Calculated properties

Q: What does r2SCAN+rVV10 give for the (11-1) surface of Bi4Fe2O9 in C2 (remark: may be polar)?
A: The surface energy σ is 0.6 J m⁻².

Task: estimate the r2SCAN result for Ti2Si5 in Cmcm.
Answer: heat of formation -0.4 eV/atom

Task: estimate the r2SCAN result for Al3B in P-3.
Answer: net magnetic moment μ 0.0 Bohr magnetons per atom

Task: estimate the r2SCAN result for MnGaSi in P4/mmm (spin polarisation off).
Answer: crystallographic density D_x 6.37 g/cm3, cohesive energy E_c 3.62 eV/atom and density of states at the Fermi level 0.622 per eV per atom

Q: What does r2SCAN give for Ti4Si in R-3m?
A: The heat of formation is -0.3 eV/atom.

Task: estimate the r2SCAN+U result for MnPdF6 in R-3.
Answer: volume per atom 12 Å^3/atom

Task: estimate the r2SCAN+U result for Fe2W2O9 in Cmc21.
Answer: crystallographic density D_x 5.66 g/cm3

Task: estimate the r2SCAN+rVV10 result for Ta2SiO7 in Cccm.
Answer: net magnetic moment μ 0.0 Bohr magnetons per atom

Q: What does the RPA on a second structure type (on r2SCAN's orbitals) give for chalcopyrite-type ZGP?
A: The E_rel (α-NaFeO2 type, RPA) is 414 meV atom⁻¹ and the absolute value of the energy difference ΔE with respect to the α-NaFeO2 structure type in the random-phase approximation is 414 meV atom⁻¹.

Task: estimate the HSE06 result for RbAg(NO3)F in P-6m2.
Answer: computed bandgap energy 3.1 eV

Q: What does HSE06 with spin-orbit coupling give for rock-salt CdTe in Fm-3m?
A: The SOC-induced band gap narrowing (HSE06) is 0.00 eV.

Q: What does r2SCAN+U+rVV10 give for Mg4Co8Si16O39(OCN)F9 in P1 (remark: the magnetic order is undecided)?
A: The largest local moment is 2.63 μB, the saturation magnetic polarisation J_s is 0.30 T and the min(E_non-FM) − E_FM is 0.0 meV per magnetic atom.

Task: estimate the PBEsol result for Ni4SbAs3 in Pmmn.
Answer: heat of formation -0.3 eV/atom

Task: estimate the r2SCAN result for Li4CuTiSi2O9 in P4mm.
Answer: crystallographic density D_x 3.14 g/cm3 and cohesive energy E_c 5.50 eV/atom

Task: estimate the diffusion Monte Carlo on cohesion (with LDA's fixed nodes, against r2SCAN) result for MgB2C2 in Cmce.
Answer: ΔE_coh (DMC − DFT) -0.10 eV/atom

Task: estimate the r2SCAN result for the (211) surface of Pt2Ga3Si in Pn-3m.
Answer: surface energy σ 1.2 J m⁻²

Q: What does r2SCAN+rVV10 give for CoRhBi in I-4m2?
A: The modulus of rigidity is 19 GPa and the E is 55 GPa.

Q: What does r2SCAN give for the (0001) surface of Si2O3F2 in R-3m?
A: The surface energy σ is 0.1 J m⁻².

Q: What does r2SCAN give for the (110) surface of Ir2WO6 in Pna21?
A: The surface energy σ is 1.8 J m⁻².

Task: estimate the r2SCAN+U+rVV10 result for MnFe3ScIn3O12 in Pmma.
Answer: largest local moment 3.85 μB, saturation magnetic polarisation J_s 0.00 T and min(E_non-FM) − E_FM -190 meV per magnetic atom

Task: estimate the HSE06 result for Al3P3N8 in P4332.
Answer: heat of formation -0.7 eV/atom

Task: estimate the r2SCAN result for Li6Mn2ON2S in P4mm.
Answer: volume per atom 11 Å^3/atom

Q: What does r2SCAN give for MnCo2Ge2 in P-3m1?
A: The net magnetic moment μ is 0.0 Bohr magnetons per atom.

Q: What does r2SCAN+rVV10 give for IrMo3Te5 in P-1?
A: The crystallographic density D_x is 8.32 g/cm3, the energy above the convex hull of competing phases is 64 meV atom⁻¹, the cohesive energy E_c is 4.49 eV/atom and the density of states at the Fermi level is 0.28 per eV per atom.